DFT results

With r2SCAN-D4//ωB97X-D3(BJ), we obtain for dissociative electron ionisation of an isolated PbOF$_{2}$ molecule into PbOF⁺, atomic fluorine and 2 outgoing electrons (remark: not checked against measurements; a ground state's spin is unsure) a thermochemical threshold energy at 0 K of 12.22 eV.
With DD-PBE0 on HSE06 geometries, we obtain for the N–vacancy complex (N$_\text{O}$–V$_\text{O}$) in monoclinic zirconia (charge 0, spin 1/2, on the O site with 4 Zr at a mean 2.21 Å and the O site with 3 Zr at a mean 2.09 Å, about C1 symmetry, nucleus: Zr with 5 O at 2.06 to 2.29 Å and 1 N at 2.09 Å, 3.48 Å from the atom with the most spin) (remark: hardly checked against measurements for such a metal; the orbital term is left out, and may be large; the isotropic part lacks core polarization) an axial ⁹¹Zr hyperfine coupling b (A∥ = a + 2b) of -8.93 MHz.